Computed values

At the HSE06 level, tetragonal LaZnGa3 [No. 107] shows a density of states within about 0.4 eV of the Fermi energy of 0.214 states/eV per atom.